DFT results

crystal  system  theory  remark  change in the same atom's Si 2p binding energy on introducing the defect [eV]  ΔE<sub>B</sub>^initial(Si 2p) vs. the same atom without the defect [eV]  final-state relaxation contribution to the Si 2p BE shift vs. the same atom with no defect [eV]
nitrided SiO<sub>2</sub> on (001) silicon  Si atom (bonded to 1 O at 1.67 Å, 1 N at 1.71 Å and 2 Si at 2.34 Å; bonded to the added N; 1.2 Å into the Si from the interface) at a regular Si-Si bond with added NH (charge 0; 0.8 Å into the Si from the interface) in a stack  PBEsol ΔSCF on HSE06 geometries  atoms' shifts narrowly missed their lab check; one small model of the interface; the frozen core made Si's shifts 12% too large in test molecules  0.28  -0.05  0.33